DFT results

When the (001) surface of rutile VO2 (P42/mnm) (7.1 Å film) is calculated with PBE+U, the magnetic moment is 0.33 μB per atom.